First-principles data

compound & symmetry & system & functional & remark & result \\
\hline
a-SiO$_2$ slab with 4.1 surface OH per nm² & - & bis(cyclopentadienyl)dihydridomolybdenum adsorbed on a full inhibitor layer of bis(dimethylamino)dimethylsilane (bound by SiMe2(NMe2)2 + H* → SiC4H12N* + C2H7N; 2.1 per nm²), supercell area 1.45 nm², p$_{gas}$ = 10 Pa & transition-state theory on rev-vdW-DF2//r²SCAN+rVV10 & not checked against measurements; one patch of a glass that a learned potential made; the slab has a lower form; with estimated vibrations & lg θ$_{eq}$ for molecular adsorption at 250 °C, with no reactions considered -6.6 \\
molybdenum disilicide & I4/mmm, No. 139 & Mo randomly substituted for Si, concentration 18% on the silicon sublattice, 12.2 per 100 sites overall & LDA on PBEsol geometries & run without spin, though such a defect may be magnetic; a cell changed shape, which a film might not allow & Fermi-level DOS per atom 0.37 states/(eV atom) \\
N at the coincidence interface of Ir(111) with two sheets of graphene & - & one solute atom per 0.83 nm², matched at 13:16 surface cells, rotated by 13.9°, graphene strained by -0.5% and -0.5% & RPBE+D4 & not checked against measurements; an idealized interface, with no sites tried inside the graphene & minimum segregation energy over all sites, relative to an interstitial site in bulk Ir (negative if bound) -3.24 eV \\
In$_2$O$_3$(111) (bixbyite phase, hydroxylated, 3.4 μ-OH/nm²) + 1.1 adsorbed HCl/nm² & - & reaction HCl(g) → HCl(surface, split or whole), lateral cell area of 1.78 nm² & rev-vdW-DF2//r²SCAN+rVV10 & not checked against measurements; a rebuilt layer, which a real surface needn't reach & average reaction energy from zero to this coverage -1.87 eV; mean energy of reaction for raising the coverage from 0.6 per nm² to this value -1.83 eV \\
Pd3P & Pnma & r2SCAN structure, axes c < a < b & r²SCAN + SOC + Boltzmann transport with a constant relaxation time & the same calculation in r2SCAN missed its lab check on Hall coefficients for a constant mean free path & low-field ordinary Hall constant at 295 K for a field applied along the a direction (positive if hole-like) 0.689 ×10⁻¹⁰ m³/C; low-field ordinary Hall constant at 295 K for a field applied along the b direction (positive if hole-like) -0.643 ×10⁻¹⁰ m³/C; 295 K low-field ordinary Hall coefficient (B along c, electrons negative, holes positive) -1.69 ×10⁻¹⁰ m³/C; ordinary ⟨R$_H$⟩ (295 K, B → 0, orientation average) -0.548 ×10⁻¹⁰ m³/C \\
TiO$_2$ (structure type: anatase) & - & (101)-oriented film under 0% biaxial strain, space group I41/amd & r²SCAN+rVV10 & not checked against measurements & ΔE$_{strain}$ relative to the unstrained structure 0.0 meV per formula unit; average in-plane stress (tensile positive) 0.0 GPa \\
amorphous multicomponent oxide with In, Ga and Zn cations in a mole ratio of 1:3:6 & - & Zn atom (bonded to 4 O; 2.97 Å from the defect) at interstitial H (charge -1; as a hydroxyl; nearest metals Zn at 2.4 Å, Zn at 2.5 Å, Zn at 2.6 Å, Ga at 2.6 Å and Zn at 3.0 Å) & r2SCAN meta-GGA & not checked against measurements; a learned potential made the glass; metals trap two of the electrons, and in HSE06 such forms are almost never as stable as charge +1; includes a lasting rearrangement of the glass; without the cell's charged background, about 0.2 eV higher per unit of positive charge; with the core hole its sign may differ & initial-state Zn 1s core-level shift (CLS) from the mean Zn binding energy in the defect-free film 0.28 eV; initial-state contribution to the Zn 1s binding energy shift, referenced to the same atom with no defect present 0.30 eV \\
an extra Mo atom in amorphous Al2O3 & - & Fermi level at mid-gap & HSE06 on r²SCAN geometries & not checked against measurements; a learned potential made the glass; a higher charge may be more stable & equilibrium charge state 3 e \\
reduced-density amorphous InGaZnO$_4$ (ρ = 5.53 g cm⁻³) & - & Zn atom (bonded to 4 O; 2.89 Å from the defect) at interstitial H (charge -1; as H on metal; nearest metals In at 2.0 Å, In at 2.0 Å, Zn at 2.4 Å, Zn at 2.9 Å and In at 3.1 Å) & r2SCAN meta-GGA & not checked against measurements; a learned potential made the glass; usually not the lowest form at this charge; without the cell's charged background, about 0.2 eV higher per unit of positive charge; with the core hole its sign may differ & initial-state Zn 1s core-level shift (CLS) from the mean Zn binding energy in the defect-free film -0.33 eV; initial-state contribution to the Zn 1s binding energy shift, referenced to the same atom with no defect present -0.01 eV \\
Nb(110) at a terrace loading of 0.8 Cl/nm² & - & etch step *NbCl2 + *Cl → NbCl3(g) (the Nb is an adatom, and takes Cl from the terrace), lateral cell area of 1.23 nm² & r²SCAN+rVV10 & the saddle may be that of another motion & QTAIM charge of the reacting Cl atom in the transition state -0.74 e \\
β-Ga2O3 & C2/m & C on O's site, charge +4, at a 4-fold site of Ga and a 3-fold site of O, C1 symmetry, local vibrational mode: the highest of 3 found about its light atoms & RPBE at r²SCAN's lattice & its lab check passed, but had no case like this; further local modes may be missing & harmonic mode frequency ω (80-site supercell, Brillouin zone sampled at one point) 1466 cm⁻¹ \\
dissociation of gaseous CoF into Co and F atoms & - & - & B2GP-PLYP-D3(BJ)//ωB97X-D3(BJ) & not checked against measurements; a ground state's spin is unsure & BDE(0 K) 4.27 eV \\